Calculated properties

Crystal	System	Method	Remark	Result
Si on Ga's site with added H near the interface of Si3N4 on the polar faces of Al0.25Ga0.75N	3.2 Å into the Al0.25Ga0.75N from interface 1, the metal face, (0001), of Al0.25Ga0.75N against Si3N4	r²SCAN	one site in one model; not checked against measurements	binding energy relative to an isolated H atom with the Fermi level at the conduction band minimum of Al$_{0.25}$Ga$_{0.75}$N (positive = bound) 1.51 eV
V_N–H pair near the SiO$_{2}$/GaN heterointerface on the polar faces	in the GaN, 5.9 Å away from interface 2 with SiO$_{2}$, nitrogen face (000$\bar{1}$)	r²SCAN	one site in one model; an unsure charge correction; the passivant doesn't stay bonded at the defect; its depth differs with its charge; not checked against measurements	dissociation energy for release of a free H atom, defect charge q = +3 in both initial and final states 2.60 eV